crystal & case & theory & remark & result \\
\hline
hydroxylated α-cristobalite SiO$_{2}$(101) (single silanols, 4.9 OH/nm²) & band of the Si-O stretch of OH bonded to Hf and Si (one mode per cell) at the reacting site after the step Hf-O-H* + SiMe3(NMe2) → Hf-O-SiMe3* + HNMe2 (earlier: HfCl4 binds at O-H and loses Cl as HCl, then H2O replaces the grafted group's Cl with OH, releasing HCl (three times)), 1.6 nm² surface cell & DFT-PBEsol & not checked against measurements; another conformer than in r2SCAN+rVV10; a dipole slope is far from the other methods'; the product may have lower forms & surface-normal component of the infrared intensity per cell 72 km/mol \\
otherwise H-terminated Si(001)-2×1 & band of the umbrella of SiH3 bonded to Ge (one mode per cell) at the reacting site after the step SiH3CH3(g) → SiH3* + CH3* (at the two atoms of one dimer (bare Si and bare Ge)), 2.4 nm² surface cell & DFT-PBEsol & not checked against measurements; the product may have lower forms; rough, from few k-points & I$_{IR}$ per cell (in-plane, x + y) 130 km/mol \\